Computed values

| crystal | symmetry | theory | remark | result |
|---|---|---|---|---|
| CaSiB | P-6m2, #187 | r2SCAN | - | bulk modulus 99 GPa |
| Cr2OSe | P21/m | r2SCAN | - | nearest neighbours (Cr–O) 1.98 Å; nearest neighbours (Cr–Se) 2.56 Å |
| K2CaPaSe4 | P2/m | r²SCAN+rVV10 shifted to the HSE06 gap | - | refractive index at long wavelengths 2.13; electronic permittivity 4.53; refractive index at 589 nm 2.22; birefringence at long wavelengths 0.116; birefringence at 589 nm 0.150; onset of direct absorption at 1 per μm 2.47 eV |
| NaMnInF6 | P42nm, #102 | r²SCAN+U | - | largest spin moment within a sphere 4.27 μB; best other order less best altermagnet -0.5 meV per magnetic atom |
| LaWGe3 | P63/mmc, #194 | r2SCAN | - | states at the Fermi level 0.26 per eV per atom |
| Na3Tb2YTe6 | C2/m | r²SCAN+rVV10 shifted to the HSE06 gap | 4f levels left out | calculated onset above band gap 1.08 eV; onset of direct absorption at 10 per μm 2.94 eV; direct absorption at 589 nm 0.00 per μm; efficiency of an ideal solar cell 0.5 μm thick by direct absorption 3.6 % |
| Y2Si9B36C | Cm, #8 | r2SCAN | - | field gradient Vzz (Y) 5.26 ×10²¹ V/m²; field gradient's asymmetry (Y) 0.29; field gradient Vzz (C) -0.89 ×10²¹ V/m²; field gradient's asymmetry (C) 0.07 |
| C18H13BrS | P-1, #2 | r²SCAN+rVV10 | - | mean Bader charge (C) -0.04 e; mean Bader charge (H) 0.05 e; mean Bader charge (S) 0.11 e; mean Bader charge (Br) -0.11 e |
| NbMo2 | I4/mmm, #139 | r2SCAN | - | unscreened plasma energy of free electrons 7.29 eV; least unscreened plasma energy over polarisations 6.80 eV; lowest plasmon 11.09 eV; plasmonic quality −ε1/ε2 at 633 nm 0.03; sunlight absorbed by an opaque piece 34 %; daylight through a 10 nm film 15 % |
| Mo2O2(PO4)(P2O7) | P-1 | HSE06 | - | sizes of the largest moments within atomic spheres (Mo) 0.41 μB |
| NaUO2Br2 | Amm2, #38 | r²SCAN+U | - | net moment 0.00 μB/atom |
| Th5BS4 | I4/m | r2SCAN | - | states at Fermi level with spin-orbit coupling 0.50 per eV per atom |